O diffusion via Si²⁺-O-Si⁴⁺ at a SiO2/Si(001) interface strained by +7.5% (model B, across 32: ∠Si-O-Si = 168°) was studied in r2SCAN (CP2K, relaxed), where its E_final − E_initial for the jump equals 0.00127 eV and its migration barrier height ΔEm equals 2.14 eV.